| formula | symmetry | case | functional | remark | result |
|---|---|---|---|---|---|
| PtS$_{4}$Sn | P2/m | 2D sheet, 2 layers | HSE06@PBE | - | E$_{vac}$ − E$_{VBM}$ 6.7 eV |
| O$_{4}$SnZn$_{2}$ | Pbam | (0 1 0) slab, 14.6 Å film | HSE06@PBE | - | computed energy gap 3.1 eV |
| VHfS4 | P2/m | sheet, 2 layers | DFT-LDA | - | net magnetization 0.1 μB/atom |
| ordered Ga$_{0.8}$Al$_{0.2}$P | Imm2 | (1 0 0) slab, 7.8 Å film | PET-MAD-S 1.6 (machine-learned potential) | - | surface energy γ 0.9 J/m2 |
| ordered W$_{0.4}$Mo$_{0.6}$ | C2/m | (1 0 0) slab, 10.5 Å film | GGA-PBE | - | work function φ 4.1 eV |
| Au$_{2}$InSc | - | (110)-oriented film, about 7 Å thick, with Ag for the outermost Au | r²SCAN | - | work function φ 4.2 eV |
| SbZr | - | (001)-oriented film, about 8 Å thick | r²SCAN | - | work function φ 3.9 eV |
| MoSeTe | P-3m1 | 2D sheet, 3 layers | PBE+D3(BJ) | - | average nearest-neighbor distance 2.594 Å; vertical distance between the top and bottom atoms 16.72 Å; average interlayer spacing 6.614 Å |
| Se$_{2}$SnTe$_{2}$Zr | Pm | - | GGA-PBEsol | doubtful: it includes the strain energy of another functional's geometry | ΔH$_{f}$ -0.6 eV per atom |
| lithium cobalt phosphate (LiCoPO₄) | I4̄, #82 | neutral H interstitial (Hᵢ), 35-atom supercell | GGA-PBEsol | - | largest displacement of a host atom 0.271 Å |
| SnPb2Ge3 | I-4m2 | neutral Ge-on-Sn antisite, 30-atom cell, from the pure elements | GGA-PBEsol | - | E$_{f}$ 0.2 eV |
| Au$_{3}$La$_{2}$Sb | Pmm2 | $\mathrm{Va_{Au}}$ (q = 0) center (next to 1 Au and 2 Sb), under +1% of biaxial strain in the (001) plane (on the ordered crystal's own axes), 24-atom cell, from the pure elements | GGA-PBE | - | E$_{f}$ 1.1 eV |
| Sn2SeTe | R-3m | (11-20) surface, 8.7 Å film | r²SCAN | - | E$_{vac}$ − E$_{VBM}$ 4.7 eV |
| B1 MnO | - | (1 1 0) slab, 4.7 Å film | GGA-PBE | not the ground state | net magnetization 2.3 μB/atom |
| epsilon-MoO$_{3}$ | - | $\mathrm{N_{O}}$ center (site 2 of 3), 1 in 24 | rVV10 | - | substitution energy E$_{sub}$ 4.5 eV |
| rock-salt NSc | Fm-3m | $\mathrm{Va_{Sc}}$ (q = 0) center, 32-atom cell | GGA-PBE | - | electronic density of states near the Fermi level (within about 0.4 eV) 0.258 states/eV per atom |
| As$_{2}$BaZn$_{2}$ | Pnma | (0 1 0) slab, 6.3 Å film | revPBE+D3(BJ) | - | CBM depth below vacuum 3.3 eV |
| nickeline (AsNi) | - | (11-20) slab, 9.1 Å film | r²SCAN | - | surface energy γ 1.0 J/m2 |
| CoNiO$_{2}$ | R-3m | $\mathrm{Cl_{O}}$ center, 1 in 14 | GGA-PBE | - | electronic density of states near the Fermi level (within about 0.4 eV) 0.576 states/eV per atom; spin polarisation of the electronic states near the Fermi level -67.72 %; net μ$_{spin}$ per cell 6.086 μB; highest spin magnetic moment among all atomic sites 2.309 μB |
| ordered Sn$_{0.5}$Si$_{0.5}$C | P3m1 | (11-20) slab, 6.7 Å film | PET-OMat-S (machine-learned potential) | - | surface energy γ 1.6 J/m2 |
| CFe$_{2}$In$_{2}$Se | P4mm | $\mathrm{S_{Se}}$ center, 1 in 4 | GGA-PBEsol | - | unit-cell parameter a 3.561 Å; cell parameter along the c axis 8.108 Å; average nearest-neighbor distance at the 4-coordinate dopant site 2.185 Å; per-atom volume change ΔV/V$_{0}$ -0.995 % |
| gamma AlTi | - | (1 0 1) slab, 6.9 Å film | GGA-PBEsol | - | work function φ 4.4 eV |
| LiNiOS | R3m | (11-20) surface, 4.6 Å film | GGA-PBEsol | - | computed energy gap 0.0 eV |
| IrPtO4 | P-421m | (100) surface, 4.6 Å film | DFT-LDA | doubtful: it includes the strain energy of another functional's geometry | surface energy γ 2.2 J/m2 |
| CdHg2Zn2Te5 | Cm | neutral Zn vacancy (site 1 of 2), 30-atom cell, from the pure elements | r²SCAN+SOC | doubtful: it includes the strain energy of another functional's geometry | E$_{f}$ 1.7 eV |
| CuO$_{2}$Zn | Pmma | (1 1 0) slab, 6.0 Å film | GGA-PBEsol | - | work function φ 4.5 eV |
| HgSSeZn | P3m1 | (11-20) slab, 8.1 Å film | RPBE | - | E$_{vac}$ − E$_{VBM}$ 5.7 eV |
| CSi$_{9}$ | Imm2 | - | MACE-MPA-0 (machine-learned potential) | without LO-TO splitting | highest phonon wavenumber at q = 0 (without LO–TO splitting) 522 cm⁻¹ |
| Li9Bi2Sb | Immm | - | r²SCAN | doubtful | CBM effective mass 0.34 mₑ |
| MnFeNi | I4mm | - | GGA-PBE | not the ground state | C$_{11}$ 394.0 GPa; C$_{12}$ 56.51 GPa; C$_{13}$ 138.7 GPa; C$_{33}$ 296.6 GPa; C$_{44}$ 89.88 GPa |
| 3C-CSi | F-43m | (1 1 0) slab, 10.9 Å film, hydrogen-capped | GGA-PBE | - | nucleus-to-nucleus film thickness excluding hydrogen atoms 9.259 Å; smallest separation between two non-hydrogen atoms 1.875 Å |
| SiWO4 | Cmmm | (100) surface, 9.5 Å film | GGA-PBE | doubtful: it includes the strain energy of another functional's geometry | surface energy γ 1.5 J/m2 |